Computed values

Compound  Space group  Case  Functional  Remark  Result  experimental value
orthorhombic CuNi  No. 59  (001)-plane biaxial strain: +1.5%  PBE  -  computed band-gap energy 0.0 eV  -
rhombohedral CoFeCa3O6  No. 167  -  r²SCAN  -  max. atomic spin moment m_s 4.020 μ_B  -
CaZrAsBr  Pmmm  -  PBEsol  -  V/N 22 Å3/atom  -
Cd3Al  P-6m2  -  PBE  -  density 7.133 g/cm³; nearest-neighbor distance averaged over all atoms 3.002 Å; lattice parameter along the a axis 3.002 Å; unit-cell parameter c 10.86 Å; average distance from the Cd site to its 12 nearest neighbors 3.126 Å  -
trigonal GaInSb2  No. 156  -  PBEsol  -  wavenumber of the lowest-lying optical phonon at the Brillouin zone centre (negative if imaginary) 30.56 1/cm  -
tetragonal VHfO4  No. 115  -  LDA+U  doubtful  electron effective mass m* 0.75 m0  -
ZrO2  P42/nmc  +2% biaxial strain in the (001) plane  GW (G0W0@PBE)  -  computed smallest direct gap 5.160 eV  ZrO2 (tetragonal, P42/nmc): smallest direct gap 5.87 eV (film, nanostructure, 5 nm layers in Al2O3 nanolaminate, Al2O3 absorption subtracted, optical transmission and reflection)
monoclinic Al6NbTi  No. 12  (100)-plane biaxial strain: -3.6%  PBEsol  -  V/N 15 Å3/atom  -
monoclinic CSi2O6  No. 5  -  MACE-MPA-0+D3(BJ) (machine-learned potential)  -  wavenumber of the lowest-lying optical phonon at the Brillouin zone centre (negative if imaginary) 135.9 1/cm  -
MnSi  P63/mmc  started as NiAs type  PBEsol  -  density 6.093 g/cm³; nearest-neighbor distance averaged over all atoms 2.363 Å; lattice parameter along the a axis 2.720 Å; unit-cell parameter c 7.064 Å; min. NN distance for Mn 2.363 Å  MnSi (P213): density 5.9 g/cm³ (given as specific gravity)
monoclinic MoCr6Sr4O16  No. 5  -  PBE+U  -  computed band gap on the k-point mesh, which may exceed the true gap (0 if below 0.1 eV) 1.39 eV  -
PdPtGeSi  Pm  -1.2% uniaxial strain along [001]  r²SCAN  -  largest Ge–ligand distance in the first coordination shell 2.931 Å; mean transverse normal strain 0.414 %  -